First-principles data

free-standing rutile (P42/mnm) TiO₂(110) slab with 6 cation layers, unpassivated slab, 2×1 in-plane supercell, 1 Hf in place of Ti per 38 Å², dopants in the outermost cation plane by one-shot HSE06 on r2SCAN+rVV10 orbitals and geometries (remark: not checked against measurements) → solution energy (taking up monoclinic HfO2 and giving off rutile TiO2) 0.603 eV per Hf